DFT (r2SCAN) run on amorphous InGaZnO4 (cooled at 3 K/ps), O atom (of a hydroxyl; neighbours In at 2.14 Å (which has 5 O), In at 2.25 Å (5 O); H at 0.979 Å; 0.98 Å from the defect) at interstitial H (charge +1; as a hydroxyl; nearest metals In at 2.6 Å, In at 2.6 Å, In at 2.6 Å, Zn at 2.7 Å and Zn at 3.0 Å) (remark: such values missed their lab check; a learned potential made the glass) finished: ¹⁷O C_Q = -5.40 MHz, electric field gradient asymmetry parameter = 0.48